Calculated properties

Compound & Symmetry & Case & Method & Remark & Electron effective mass [m_e] \\
\hline
SnSSe & C2/c & sheet, 3 layers & r2SCAN+rVV10 & doubtful & 0.39 \\
Ga₃InSSe₃ & Pm & - & HSE06+D3 & - & 0.17 \\
CSi₅Sn₂ & I4̄ & - & GGA-PBEsol & doubtful: the gap is so narrow that the bands may be inverted & 0.24 \\
AgAsLi₂Se₄ & I4̄2m & - & GGA-PBEsol & - & 0.31 \\
Ca4H3F5 & Pm & - & r²SCAN & - & 1.39 \\
Cu₂Se₂SiTe₂Zn & Fmm2 & - & r²SCAN & - & 0.23 \\
Hf₂S₄Se₂Sn & Cm & free-standing 2D crystal, thickness 1 layer & DFT-LDA & - & 0.48 \\
Cu₂KNaS₂ & Imm2 & - & r²SCAN & - & 0.19 \\
Cd₂MgSe₅Zn₂ & R3m & - & optPBE-vdW & - & 0.09 \\
AsB₅P₂Sb₂ & Imm2 & - & HSE & - & 0.36 \\
Ti3Pt3Ge2Si & Imm2 & - & r²SCAN & doubtful & 0.56 \\
InAlSe3 & R3m & - & TASK & doubtful & 0.20 \\
SnO & Pca21 & sheet, 2 layers & HISS & - & 0.51 \\
Pb₅S₂SeTe₂ & Imm2 & - & GGA-PBEsol & doubtful: the gap is so narrow that the bands may be inverted & 0.12 \\
AsBa₃BiS₈ & P3m1 & - & MS1 & - & 0.31 \\
Au₂HgSSeSiTe₂ & Cm & - & optPBE-vdW & - & 0.27 \\
F₇RbSc₂ & Cmmm & - & GGA-PBEsol & - & 2.38 \\
BiBr₆Rh & C2 & free-standing 2D crystal, thickness 1 layer & HISS & - & 2.73 \\
F₄Zr & Ccce & free-standing 2D crystal, thickness of 2 layers & r2SCAN+D3(BJ) & - & 2.50 \\
NaAg4Cl5 & I4/mmm & - & mTASK & - & 0.35 \\
HgMgS₃SeZn₂ & Cm & - & GGA-PBEsol & - & 0.13 \\
Al₈As₁₂GaIn₃ & Cm & - & r2SCAN-L & - & 0.10 \\
Cu₂HfS₃ & C2/m & - & SOGGA & - & 0.84 \\
AsSe2 & C2 & - & r2SCAN+D3(BJ) & - & 1.11 \\